Computed values

amorphous InGaZnO4 (cooled at 3 K/ps), O atom (bonded to 2 In, 1 Ga and 1 Zn; 3.94 Å from the defect) at an O vacancy holding one H (charge +1; as H on metal; the missing O was bonded to 2 Ga and 1 Zn; nearest metals Ga at 1.8 Å, Ga at 2.0 Å, Zn at 2.7 Å, Zn at 2.9 Å and Zn at 3.2 Å) / LAK on r2SCAN geometries (remark: such values missed their lab check; a learned potential made the glass; the sign means little, as η is near 1) / C_Q(¹⁷O) -2.27 MHz